Calculated properties

Task: estimate the PBEsol on HSE06 geometries result for a F–Ga defect pair (F_O–Ga_Mg) in rock-salt MgO (charge +1, spin 1/2, about C4v symmetry, nucleus: O with 6 Mg at 2.07 to 2.14 Å, 3.67 Å from the atom with the most spin, mean of 4 alike) (remark: this charge is never the stable one).
Answer: ¹⁷O isotropic hyperfine coupling constant -6.96 MHz, anisotropic ¹⁷O hyperfine coupling constant b (A∥ = a + 2b) -0.46 MHz, e²qQ/h for ¹⁷O -0.33 MHz and N↑ − N↓ in the atom's Voronoi cell 0.003 electrons

Q: What does PBEsol on r²SCAN geometries give for Ta migration by the interstitial mechanism in Ti2CN in I41/amd (an ordered alloy) (remark: not checked against measurements)?
A: The diffusion barrier along [100] is 2.24 eV, the upper limit on the migration energy for diffusion in all three dimensions is 3.00 eV and the solution energy at the highest saddle point, relative to bulk Ta is 11.09 eV.

Q: What does HISS give for a Li–Mg defect pair (Li_Ga–Mg_Ga) in wurtzite GaN in P63mc (net spin 1 μB at charge -2 and 0 μB at charge -3) (remark: the pair isn't bound at some charges; this method missed its lab check)?
A: The (2−/3−) level relative to the valence band maximum is 2.44 eV and the (2−/3−) level's depth below the conduction band minimum is 1.62 eV.

Task: estimate the rev-vdW-DF2 result for cyclo[CCH(O)CH2CH2CCHCH2CH2]* → cyclo[CCH(O)CH2CH2CCHCHCH2]* + H* on Rh(100) (remark: not checked against measurements).
Answer: reaction energy E_rxn, non-interacting separate adsorbates -0.55 eV

Q: What does hybrid DFT (HSE06) give for S on O's site next to a vacancy of Ga in beta-Ga2O3 in C2/m (on the Ga site with 4 O neighbours at a mean 1.84 Å and the O site with 3 Ga neighbours at a mean 1.91 Å, net spin 1 μB at charge -2 and 0 μB at charge -3) (remark: one charge is never the lowest (negative U); the host also self-traps holes; such barriers missed their lab check, and real ones can be far lower)?
A: The Marcus-theory energy barrier to hole capture, initial charge -3 is 0.95 eV.

Q: What does G0W0@ωB97X-D3(BJ)//ωB97X-D3(BJ) give for gaseous GeHBr2 (name: dibromogermyl radical) (remark: not checked against measurements)?
A: The binding energy of the occupied level numbered 7 from the HOMO, degenerate sets counted once is 13.0 eV, the binding energy of the occupied level numbered 8 from the HOMO, degenerate sets counted once is 13.0 eV, the binding energy of the occupied level numbered 9 from the HOMO, degenerate sets counted once is 13.5 eV, the binding energy of the occupied level numbered 10 from the HOMO, degenerate sets counted once is 17.5 eV, the binding energy of the occupied level numbered 11 from the HOMO, degenerate sets counted once is 18.1 eV and the binding energy of the occupied level numbered 12 from the HOMO, degenerate sets counted once is 24.2 eV.

Q: What does hybrid DFT (HSE06) give for a Si–Ta defect pair (Si_Hf–Ta_Hf) in o-HfO2 in Pca21 (charge -2, spin 1/2, about C1 symmetry, nucleus: O with 3 Hf at 2.09 to 2.25 Å and 1 Ta at 2.21 Å, 2.21 Å from the atom with the most spin) (remark: the electron may be partly the host's own)?
A: The principal component of A(¹⁷O) with the smallest absolute value is 3.52 MHz, the intermediate-magnitude principal value of the ¹⁷O hyperfine tensor is 5.57 MHz, the principal component of A(¹⁷O) with the largest absolute value is -7.46 MHz and the core-polarisation term of the isotropic ¹⁷O HFCC is 1.65 MHz.

Task: estimate the DFT (r2SCAN) result for an O atom (bonded to 4 Zn; 3.28 Å from the defect) at an O vacancy holding two H (charge +2; as one H on metal and a hydroxyl; the missing O was bonded to 1 In and 3 Zn; nearest metals In at 1.9 Å, Zn at 2.2 Å, Zn at 2.2 Å, Zn at 2.3 Å and In at 3.3 Å) in amorphous ternary oxide containing indium and zinc in a mole ratio of 1 to 3 (remark: not checked against measurements; a learned potential made the glass; without the cell's charged background, about 0.2 eV higher per unit of positive charge; with the core hole its sign may differ).
Answer: initial-state ΔBE(O 1s) vs. the O mean in the defect-free film 0.21 eV and change in the atom's initial-state O 1s binding energy on introducing the defect 0.03 eV